| crystal | symmetry | theory | net magnetic moment [μB per atom] |
|---|---|---|---|
| full-Heusler MnRh₂Ti | - | PBE | 1.20 |
| K₂NaMnF₆ | I4/mmm | r²SCAN | 0.40 |